Simulation summary

SnC2N2Se2 (space group P-1) by rev-vdW-DF2 => volume 21 Å³/atom
C6H10BrNPbS2 (space group P-1) by vdW-DF3-opt1 => CBM effective mass 1.41 m_0
potassium aluminum selenide (KAlSe2) (space group I-42d), pressurized to 2 GPa by DFT-r2SCAN => calculated lowest direct band-gap energy E_dir 3.434 eV
LaNi2B2C (space group I4/mmm) by DFT-r2SCAN => formation enthalpy -0.5 eV per atom
Cr3CP (space group Cmcm), FM spin arrangement by DFT-r2SCAN (remark: doubtful: it relaxed to a cell whose proportions differ from the given one's by over 8%) => net magnetic moment μ 1.0 μB per atom
indium gallium scandium antimonide (In4GaScSb6) (space group Pmm2) by rSCAN (remark: doubtful: it includes the strain energy of another functional's geometry) => formation enthalpy -0.3 eV per atom
sodium lanthanum indium iodide (NaLaIn2I6) (space group R3), under uniaxial strain of -3% in the [0001] direction by r2SCAN-L => m_h* (harmonic average over directions) 1.603 m_0
intermetallic Y3PtCd2 (space group P-3m1) by rev-vdW-DF2 (remark: doubtful: it includes the strain energy of another functional's geometry) => formation enthalpy -0.6 eV per atom
HfGe2Si3N8 (space group Cc) by DFT-HSE06 => CBM effective mass 0.42 m_0
hafnium niobium carbide (Hf4NbC4) (space group I4/m) by DFT (LDA) (remark: doubtful: it includes the strain energy of another functional's geometry) => formation enthalpy -0.8 eV per atom
La6Mn2InGaS14 (space group P3), FM spin arrangement by HISS => volume 23 Å³/atom
GaBNP (space group C2/m) by rev-vdW-DF2 => bulk modulus B_0 72 GPa